rhombohedral MoP3V2 [R32] by r²SCAN => theoretical band gap Eg 0.00 eV
orthorhombic Ga2Se3 (gallium(III) selenide) [Imm2], fixed Ga2S3 cell by HSE => theoretical Eg (direct) 1.919 eV [experiment: unstrained Ga2Se3 (α, sphalerite, F-43m): smallest direct gap = 2.1 eV]
orthorhombic CuLa2Si [Amm2] by N12 => formation energy from the elements -0.52 eV per atom
orthorhombic B4MoSi [Immm] by GGA-PBEsol => isotropic aggregate VP 9.802 km/s, polycrystalline transverse sound velocity 6.154 km/s, Debye temperature from elastic constants 984.5 K